Simulation summary

## intermetallic MgSc2Ru4Al (P4/mmm), germanium atom occupying an aluminum lattice site, 1/4 substitution
HSE03 results
density of states within about 0.4 eV of the Fermi level: 0.744 states/eV per atom

## titanium silver sulfide (Ti3AgS6) (P-31c), neutral interstitial titanium, 40-atom supercell
DFT (LDA) results
density of states within about 0.4 eV of the Fermi level: 0.571 states/eV per atom

## 4Hc-TaSe2, germanium atom occupying a selenium lattice site (site 2 of 4), 12.5% Ge doping
mBEEF results
density of states within about 0.4 eV of the Fermi level: 0.604 states/eV per atom

## potassium scandium bismuth selenide (K2Sc2Bi2Se) (I4/mmm)
DFT (r2SCAN) results
density of states within about 0.4 eV of the Fermi level: 0.247 states/eV per atom

## intermetallic MgPt2Ga (P63/mmc), neutral missing platinum atom, 32-atom supercell
OFR2 results
density of states within about 0.4 eV of the Fermi level: 0.375 states/eV per atom

## intermetallic FePt6Cu (Fm-3m)
DFT (r2SCAN) results
remark: not the ground state
density of states within about 0.4 eV of the Fermi level: 0.794 states/eV per atom
spin polarisation near the Fermi level: -7.99 %
largest spin moment on one atom: 3.543 μB

## Fe5Ga3 (Cmmm)
DFT (r2SCAN) results
density of states within about 0.4 eV of the Fermi level: 0.472 states/eV per atom
spin polarisation near the Fermi level: -32.00 %
largest spin moment on one atom: 2.766 μB

## vanadium ruthenium germanide (VRu4Ge3) (I4/mmm), neutral missing ruthenium atom, 32-atom supercell
DFT-PBEsol results
density of states within about 0.4 eV of the Fermi level: 0.558 states/eV per atom
spin polarisation near the Fermi level: 18.68 %
net spin moment of the cell: 0.993 μB
largest spin moment on one atom: 0.508 μB

## intermetallic Ti5Cu2Ni (I4/mmm)
mBEEF results
remark: doubtful: the average over energy may be far from the value at the Fermi level itself, and can even change the other way
density of states within about 0.4 eV of the Fermi level: 1.473 states/eV per atom

## ordered Sr0.25Ca0.75Mg (P4/mmm)
LAK results
density of states within about 0.4 eV of the Fermi level: 0.770 states/eV per atom

## indium gold germanide (InAu7Ge2) (I4/mmm), nickel atom occupying a gold lattice site (4-fold site), 14.3% Ni doping
DFT-PBEsol results
density of states within about 0.4 eV of the Fermi level: 0.405 states/eV per atom

## Hf4GeC2P (P-6m2), silicon atom occupying a carbon lattice site, 1/8 substitution
DFT-PBEsol results
density of states within about 0.4 eV of the Fermi level: 0.320 states/eV per atom

## nickel germanide (Ni8Ge) (I4/mmm), neutral missing nickel atom (next to 2 Ge and 10 Ni), 27-atom supercell
DFT-PBEsol results
density of states within about 0.4 eV of the Fermi level: 1.482 states/eV per atom
largest spin moment on one atom: 0.392 μB

## intermetallic CaRuZn (C2/m)
DFT-PBEsol results
density of states within about 0.4 eV of the Fermi level: 0.616 states/eV per atom

## calcium magnesium nitride (Ca3MgN) (Pm-3m), phosphorus atom occupying a nitrogen lattice site, 1/7 substitution
DFT (LDA) results
density of states within about 0.4 eV of the Fermi level: 0.686 states/eV per atom

## Hf5ZrC3N3 (P3m1)
r²SCAN+SOC results
density of states within about 0.4 eV of the Fermi level: 0.210 states/eV per atom

## MoP2 (Cmc21), Nb substituting for Mo, 1 in 12
DFT (r2SCAN) results
density of states within about 0.4 eV of the Fermi level: 0.195 states/eV per atom

## intermetallic Ag5Cu (P4/mmm), neutral missing copper atom, 24-atom supercell
DFT-PBEsol results
density of states within about 0.4 eV of the Fermi level: 0.284 states/eV per atom

## tungsten molybdenum vanadium sulfide (WMo2VS8) (P3m1), antimony atom occupying a sulfur lattice site (site 4 of 8), 1/24 substitution
r²SCAN+D3(BJ)-ATM results
density of states within about 0.4 eV of the Fermi level: 0.168 states/eV per atom
spin polarisation near the Fermi level: -7.66 %
net spin moment of the cell: 3.586 μB
largest spin moment on one atom: 1.008 μB

## intermetallic Au3Ag7Sn (P3m1), neutral interstitial tin, 33-atom supercell
TM results
density of states within about 0.4 eV of the Fermi level: 0.295 states/eV per atom

## TaPt3Se6Te2 (P3m1), neutral tellurium-on-platinum antisite defect (site 3 of 3), 36-atom supercell
r²SCAN+D3(BJ) results
density of states within about 0.4 eV of the Fermi level: 0.357 states/eV per atom

## TaMo2S3Se3 (Cm), neutral interstitial selenium, 27-atom supercell
r²SCAN+D3(BJ) results
density of states within about 0.4 eV of the Fermi level: 0.213 states/eV per atom

## intermetallic Pd3Cu2In (C2/m), tin atom occupying an indium lattice site, 1/6 substitution
hybrid DFT (HSE06) results
density of states within about 0.4 eV of the Fermi level: 0.235 states/eV per atom

## TiMo2Se6 (P3m1), Te substituting for Se (site 6 of 6), 1 in 24
GFN1-xTB (tight binding) results
remark: doubtful: it relaxed to a cell whose proportions differ from the given one's by over 8%
density of states within about 0.4 eV of the Fermi level: 0.470 states/eV per atom